With r2SCAN+rVV10, we obtain for CoCp(CO)2 adsorbed on fluorinated bixbyite Y2O3(111), with 3.1 bridging F per nm² (adsorbed as the whole molecule, 0.52 per square nanometre) a surface preparation energy (distortion to the adsorption geometry) of 1.29 eV, a deformation energy of the adsorbate of 1.84 eV, an interaction term of the adsorption energy, with adsorbate and surface in their deformed geometries of -4.41 eV and an adsorption energy contribution from nonlocal vdW correlation of -0.53 eV.
Calculations on the etch step (*N)2(*NH)HfF + HCl(g) → (*N)2HfClF···*NH2 (HCl adding across the Hf-N back bond (to *NH); Hf in place of the reacting Si atom; the site also has a dative bond to *NH) on (0001) face of beta-Si3N4 carrying 6.0 NH2 and 6.0 NH groups per square nanometer (periodic slab with a lateral area of 1.50 nm²) with r2SCAN+rVV10 (remark: not checked against measurements) yield an energy of the product state with respect to the non-interacting reactants of -1.53 eV.
Calculations on a C atom (bonded to 3 H and Pt; one of 2 alike) of intact adsorbed Pt(MeCp)Me3 on pristine rhodium (111) substrate (1.01 nm⁻² coverage) with r2SCAN ΔSCF on r2SCAN+rVV10 geometries (remark: its lab check passed, but had no case like this; partly dissociated, with a bond stretched by over 18%) yield a BE(C 1s) relative to the Fermi edge with single-line experimental calibration of 283.17 eV.
With r2SCAN molecular dynamics, we obtain for the recoil ejection of Hf from the surface of initially bare amorphous HfO2, then modified (O replaced by 2 Cl: 0.8 per nm²) (kick along the outward normal to the Hf atom, which has 5 Hf-O and 1 Hf-Cl bonds to the surface and lies 1.50 Å below the highest atom, 1.19 nm² cell at 0 K) (remark: not checked against measurements; a learned potential made the glass) an estimated residual outward kinetic energy of HfClO2 after escape, for a recoil energy of 18.69 eV of 0.09 eV, an estimated residual outward kinetic energy of HfClO2 after escape, for a recoil energy of 20.29 eV of 2.10 eV and an estimated residual outward kinetic energy of HfClO2 after escape, for a recoil energy of 33.82 eV of 14.71 eV.
Calculations on an O atom (bonded to 2 In, 1 Ga and 1 Zn; 2.69 Å from the defect) at an O vacancy holding one H (charge +1; as H on metal; the missing O was bonded to 3 In and 1 Ga; nearest metals In at 2.3 Å, In at 2.4 Å, Ga at 2.4 Å, In at 2.5 Å and Ga at 2.8 Å) in amorphous In-Ga-Zn oxide (In:Ga:Zn = 2:3:1) with LAK on r2SCAN geometries (remark: such values missed their lab check; a learned potential made the glass) yield a ¹⁷O quadrupole coupling C_Q (eQV_zz/h) of 3.34 MHz.
Calculations on a N_i center in trigonal W2C [P-31m, #162] (N_C plus the kicked-out C atom, p_N2 = 1 bar, competing compounds not considered) with r2SCAN+rVV10 on rescaled r2SCAN geometries (remark: not checked against measurements; the lowest interstitial has a host atom off its site, which may take a high barrier to reach; in the undisturbed crystal it would dissolve less, bind to vacancies more strongly and perhaps move faster) yield a log₁₀ solubility of N (N/host atomic ratio) at 100 °C of -15.2, a log₁₀ solubility of N (N/host atomic ratio) at 400 °C of -10.4 and a log₁₀ solubility of N (N/host atomic ratio) at 800 °C of -8.1.
With ωB97X-D3(BJ), we obtain for the transition state of the gas-phase protolysis Sc(Me-amd)Cp2 + N2H4 → Sc(Me-amd)(NH2NH)Cp + CpH (singlet path; Me-amd: N,N'-dimethylacetamidinate) an unsigned imaginary frequency νi of 1002 cm⁻¹ and a Hirshfeld charge of the first reactant fragment of -0.07 e.
Calculations on a freestanding (001)-oriented antipolar Pbca ZrO2 thin film with a thickness of 6 cation layers (indexed on a 10.1 × 5.3 × 5.1 Å cell, clean surfaces, 1 Ti substituting for Zr per 53 Å² cell, dopants in the surface cation layer) with r2SCAN+rVV10 (remark: not checked against measurements) yield a solution energy relative to rutile TiO2 and monoclinic ZrO2 of -0.407 eV per Ti and a change in vacuum-level offset upon doping (face nearer the dopants minus far face) of 0.19 eV.